According to G0W0@ωB97X-D3(BJ)//ωB97X-D3(BJ), gaseous GaF (name: gallium monofluoride) (remark: not checked against measurements) has a binding energy of occupied level 2 (counted from the highest, with levels of like energy grouped) of 13.6 eV, a binding energy of occupied level 3 (counted from the highest, with levels of like energy grouped) of 15.4 eV, a binding energy of occupied level 4 (counted from the highest, with levels of like energy grouped) of 26.9 eV and a binding energy of occupied level 5 (counted from the highest, with levels of like energy grouped) of 34.7 eV.
According to hybrid DFT (HSE06), the complex formed by a substitutional Al impurity at the Ga site and a substitutional Ca impurity at the Ga site in β-gallium oxide (charge 0, spin 1/2, on the Ga site with 6 O at a mean 2.00 Å and the Ga site with 6 O at a mean 2.00 Å, about C1 symmetry, nucleus: O with 1 Ga at 1.92 Å, 1 Al at 1.96 Å and 1 Ca at 2.32 Å, with the most spin) has a principal ¹⁷O hyperfine value (smallest in size) of 71.8 MHz, a principal ¹⁷O hyperfine value (middle in size) of 74.3 MHz, a principal ¹⁷O hyperfine value (largest in size) of -301 MHz and a core-polarization part of the isotropic ¹⁷O hyperfine coupling of 105 MHz.